First-principles data

Formula	Space group	Case	Functional	Remark	Result
HfMoAl	Cmcm	-	r2SCAN meta-GGA	-	formation energy -0.4 eV per atom
BaBi2Mg2	#164	-	HSE06 hybrid DFT	with a line 90% as strong at 52 cm⁻¹	frequency of the strongest Raman line in HSE06 202 cm⁻¹
Ti4V3Mn5	Amm2	-	Meep, on r2SCAN	-	wire-grid extinction ratio at 193 nm 10.7 dB; wire-grid transmittance at 193 nm 28 %
InMg2N4Sb	#31	temperature: 300	Boltzmann equation in PET-MAD, on a structure that the potential relaxed and DFT didn't	-	mean lattice thermal conductivity at 300 K by the Boltzmann equation in a learned potential 48.18 W/(m K); lattice thermal conductivity in its best direction at 300 K by the Boltzmann equation in a learned potential 59.54 W/(m K); lattice thermal conductivity in its worst direction at 300 K by the Boltzmann equation in a learned potential 37.34 W/(m K); ratio of the best direction's lattice thermal conductivity to the worst's at 300 K by the Boltzmann equation in a learned potential 1.59; mean lattice thermal conductivity with one isotope of each element at 300 K by the Boltzmann equation in a learned potential 49.38 W/(m K); mean width of the phonons, as a share of their frequency, at 300 K by the Boltzmann equation in a learned potential 0.43 %